In2SeS2 (Cc), As substitutional on Se (AsSe)
functional: the study of a defect (r2SCAN+rVV10, along one configuration coordinate)
acceptor-related photoluminescence bandwidth (room temperature): 0.41 eV
Huang–Rhys parameter S of the defect center: 27.5

germanium disulphide (I-43m), P substitutional on S (PS)
functional: the study of a defect (r2SCAN+rVV10, along one configuration coordinate)
acceptor-related photoluminescence bandwidth (room temperature): 0.37 eV
Huang–Rhys parameter S of the defect center: 10.7

LiCuGaAlS4 (I-4), P substitutional on S (PS)
functional: r2SCAN+rVV10
acceptor-related photoluminescence bandwidth (room temperature): 0.31 eV
Huang–Rhys parameter S of the defect center: 6.7

cation-ordered orthorhombic zinc titanium nitride, C substitutional on N (CN)
functional: the study of a defect (r2SCAN, along one configuration coordinate)
acceptor-related photoluminescence bandwidth (room temperature): 0.41 eV
Huang–Rhys parameter S of the defect center: 5.5

PdMo2O8 (Pnnm), N on O's site
functional: the study of a defect (r2SCAN, along one configuration coordinate)
acceptor-related photoluminescence bandwidth (room temperature): 0.46 eV
Huang–Rhys parameter S of the defect center: 4.9

LiLa3SiS7 (P63), P substitutional on S (PS)
functional: r2SCAN
acceptor-related photoluminescence bandwidth (room temperature): 0.44 eV
Huang–Rhys parameter S of the defect center: 20.2

LiAgSiS3 (P21/c), P on S's site
functional: r2SCAN+rVV10
acceptor-related photoluminescence bandwidth (room temperature): 0.35 eV

CuBe2GaS4 (I-4), P substitutional on S (PS)
functional: the study of a defect (r2SCAN, along one configuration coordinate)
acceptor-related photoluminescence bandwidth (room temperature): 0.29 eV
Huang–Rhys parameter S of the defect center: 4.1

Li2HgAl2S5 (C2221), P substitutional on S (PS)
functional: the study of a defect (r2SCAN, along one configuration coordinate)
acceptor-related photoluminescence bandwidth (room temperature): 0.43 eV
Huang–Rhys parameter S of the defect center: 13.6

CdBe3Se4 (Pna21), As substitutional on Se (AsSe)
functional: the study of a defect (r2SCAN+rVV10, along one configuration coordinate)
acceptor-related photoluminescence bandwidth (room temperature): 0.34 eV
Huang–Rhys parameter S of the defect center: 9.2

trechmannite (AgAsS2), P substitutional on S (PS)
functional: the study of a defect (r2SCAN, along one configuration coordinate)
acceptor-related photoluminescence bandwidth (room temperature): 0.30 eV
Huang–Rhys parameter S of the defect center: 14.3

AgAlSnSe4 (I-4), Be substitutional on Al (BeAl)
functional: the study of a defect (r2SCAN, along one configuration coordinate)
acceptor-related photoluminescence bandwidth (room temperature): 0.15 eV

LiZn2AlS4 (Pmn21), P substitutional on S (PS)
functional: the study of a defect (r2SCAN, along one configuration coordinate)
acceptor-related photoluminescence bandwidth (room temperature): 0.45 eV
Huang–Rhys parameter S of the defect center: 17.2

ilmenite cadmium metatitanate (R-3), N substitutional on O (NO)
functional: the study of a defect (r2SCAN+rVV10, along one configuration coordinate)
acceptor-related photoluminescence bandwidth (room temperature): 0.63 eV
Huang–Rhys parameter S of the defect center: 16.8

Li5CuS3 (C2/c), Ni substitutional on Cu (NiCu)
functional: the study of a defect (r2SCAN, along one configuration coordinate)
acceptor-related photoluminescence bandwidth (room temperature): 0.39 eV
Huang–Rhys parameter S of the defect center: 8.4

Li2AgGaSiS5 (P21), P substitutional on S (PS)
functional: the study of a defect (r2SCAN, along one configuration coordinate)
acceptor-related photoluminescence bandwidth (room temperature): 0.37 eV
Huang–Rhys parameter S of the defect center: 10.0

K2CuAs (Cmcm), Ni substitutional on Cu (NiCu)
functional: the study of a defect (r2SCAN, along one configuration coordinate)
acceptor-related photoluminescence bandwidth (room temperature): 0.27 eV
Huang–Rhys parameter S of the defect center: 15.1

GeSi7C8 (P3m1), B substitutional on C (BC)
functional: the study of a defect (r2SCAN+rVV10, along one configuration coordinate)
acceptor-related photoluminescence bandwidth (room temperature): 0.33 eV
Huang–Rhys parameter S of the defect center: 2.8

Sr3AsI3 (I4132), Rb substitutional on Sr (RbSr)
functional: the study of a defect (r2SCAN, along one configuration coordinate)
acceptor-related photoluminescence bandwidth (room temperature): 0.34 eV
Huang–Rhys parameter S of the defect center: 23.0

NaCaScSe3 (C2/m), As substitutional on Se (AsSe)
functional: the study of a defect (r2SCAN, along one configuration coordinate)
acceptor-related photoluminescence bandwidth (room temperature): 0.37 eV
Huang–Rhys parameter S of the defect center: 15.2

Cs2(N3)I (P4/mbm), C substitutional on N (CN)
functional: the study of a defect (r2SCAN+rVV10, along one configuration coordinate)
acceptor-related photoluminescence bandwidth (room temperature): 0.47 eV
Huang–Rhys parameter S of the defect center: 19.5

Si2Te3Se (I-4), Sb substitutional on Te (SbTe)
functional: the study of a defect (r2SCAN, along one configuration coordinate)
acceptor-related photoluminescence bandwidth (room temperature): 0.32 eV
Huang–Rhys parameter S of the defect center: 11.7

silicon ditelluride (I-42d), Sb substitutional on Te (SbTe)
functional: the study of a defect (r2SCAN, along one configuration coordinate)
acceptor-related photoluminescence bandwidth (room temperature): 0.28 eV
Huang–Rhys parameter S of the defect center: 7.2

RhSnCl5 (P212121), In on Sn's site
functional: the study of a defect (r2SCAN+rVV10, along one configuration coordinate)
remark: relaxed again to a b axis 7% shorter than its try's
acceptor-related photoluminescence bandwidth (room temperature): 0.29 eV
Huang–Rhys parameter S of the defect center: 9.1